When Ag at the (10-12)[1-210] symmetric tilt boundary in hexagonal close-packed Ru (solute in place of Ru, solute density per area 2.92 nm⁻²) is calculated with PBEsol + Landauer transport (remark: the same calculation in r2SCAN missed its lab check on pure metals' clean boundaries; may not be converged), the solute-induced increase in specific grain boundary resistance is 0.045 fΩ m², the specific resistance is 0.589 fΩ m², the 1 − T̄ (T̄ = mean electron transmission probability) is 50.5 % and the conductance per area from the Landauer formula is 0.8568 ×10¹⁵ S/m².
When a Si dangling bond backed by three C near the nitrided SiO2/4H-SiC interface on the polar faces (0.7 Å into the 4H-SiC from interface 1, the Si face, (0001), of 4H-SiC against nitrided SiO2, total charge 0, reaction: Si• + H2 → Si-H + H) is calculated with DFT (r2SCAN) (remark: one path at one site in one model; the end was held apart, and is no minimum; a doubtful saddle; no saddle lies above both ends; only H's modes are counted; the same calculation in HSE06 missed its lab check), the ΔE_ZPE‡ (forward, H) is -0.096 eV, the zero-point vibrational energy (ZPVE) correction to the forward barrier height, deuterium case is -0.068 eV, the zero-point energy correction to the reverse barrier for hydrogen is 0.000 eV, the zero-point shift of the backward barrier, ²H is 0.000 eV, the zero-point vibrational energy (ZPVE) correction to the energy of reaction, with H is -0.096 eV and the ZPE correction to the reaction energy (D) is -0.068 eV.